First-principles data

Calculations on a dilute Co solute in La3Ir3O11 in Pn-3 with r²SCAN (remark: it replaces Ir) yield a dissolution enthalpy under solute-saturated conditions of 0.29 eV and a solute relaxation volume of -5.5 Å³ per solute atom. Calculations on Ti on Si's site next to a vacancy of Si in 4H-SiC in P63mc with HSE06 (remark: Ti_Si–v_Si(+1) can rearrange into a lower defect; Ti_Si–v_Si can rearrange into a lower defect; v_Si can rearrange into a lower defect) yield a pairing energy (isolated defects minus complex) for E<sub>F</sub> at the VBM of -0.02 eV.